First-principles data

ordered Mg₀.₇₅Cd₀.₂₅F₂ (space group Pmmm) was studied in DFT-LDA, where its calculated E_g (direct) equals 4.794 eV.